Computed values

Task: estimate the optB88-vdW on rev-vdW-DF2 geometries result for an ordered monolayer of the thiol C2H6S (R-SH → RS* + ½ H2, R = ethyl) on unmodified copper (100) (3.94 molecules/nm², 1 per cell) (remark: not checked against measurements; noisy by about 0.05 eV).
Answer: substrate work function before coating 4.82 eV

Q: What does BEEF-vdW on rev-vdW-DF2 geometries give for an ordered monolayer of the thiol C11H25NS (R-SH → RS* + ½ H2, R = 11-aminoundecyl) on unmodified gold (111) (3.92 molecules/nm², 2 per cell) (remark: not checked against measurements; without the herringbone reconstruction)?
A: The substrate work function before coating is 5.39 eV.

Task: estimate the optB88-vdW on rev-vdW-DF2 geometries result for an ordered monolayer of the amine C8H19N (R-NH2 → RNH2*, R = octyl) on bare W(110) (4.72 molecules per nm², 1 per cell) (remark: not checked against measurements; noisy by about 0.05 eV).
Answer: substrate work function before coating 5.07 eV

Q: What does optB88-vdW on rev-vdW-DF2 geometries give for an ordered monolayer of the phosphonic acid C10H6F17O3P (R-PO(OH)2 → RPO3H* + ½ H2, R = 1H,1H,2H,2H-perfluorodecyl) on unmodified silver (111) (3.47 molecules/nm², 1 per cell) (remark: not checked against measurements; noisy by about 0.05 eV)?
A: The substrate work function before coating is 4.82 eV.

Task: estimate the r2SCAN+rVV10 on rev-vdW-DF2 geometries result for an ordered monolayer of the carboxylic acid C5H10O2 (R-COOH → RCOO* + ½ H2, R = butyl) on unmodified molybdenum (110) (3.58 molecules/nm², 1 per cell) (remark: not checked against measurements).
Answer: substrate work function before coating 4.76 eV

Task: estimate the optB88-vdW on rev-vdW-DF2 geometries result for an ordered monolayer of the sulfonic acid C4H10O3S (R-SO3H → RSO3* + ½ H2, R = butyl) on unmodified ruthenium (0001) (3.97 molecules/nm², 1 per cell) (remark: not checked against measurements; noisy by about 0.05 eV).
Answer: substrate work function before coating 5.32 eV